Calculated properties

Hf6In5Sb in Cmmm, (010) surface, 19.8 Å film; r2SCAN+SOC (remark: doubtful: it includes the strain energy of another functional's geometry); E_surf 1.32 J m⁻²
AlPdCaSi2 in I-4m2, no. 119, (100) face, slab thickness = 4.1 Å; DFT-LDA (remark: doubtful: it includes the strain energy of another functional's geometry); E_surf 1.31 J m⁻²
BiCa4Te2Br in I4/mmm, no. 139, (100) face, slab thickness = 9.4 Å; DFT (PBEsol); E_surf 0.37 J m⁻²
K6AsBi in P-6m2, no. 187, (11-20) face, slab thickness = 8.9 Å; DFT (PBEsol); E_surf 0.27 J m⁻²
InPdPtLa in R3m, no. 160, (11-20) face, slab thickness = 9.2 Å; HSE12s+SOC (remark: doubtful: it includes the strain energy of another functional's geometry); E_surf 1.13 J m⁻²
Al3Cu in R-3m, no. 166, (11-20) face, slab thickness = 4.2 Å; EAM (force field); E_surf 1.22 J m⁻²
Cu2SiSSe2 in Cmc2_1, no. 36, (100) face, slab thickness = 5.7 Å; MS-PBEl (remark: doubtful: it includes the strain energy of another functional's geometry); E_surf 0.06 J m⁻²
Hf6N5 in C2/m, (110) surface, 9.1 Å film; r2SCAN+rVV10 (remark: doubtful: it includes the strain energy of another functional's geometry); E_surf 2.70 J m⁻²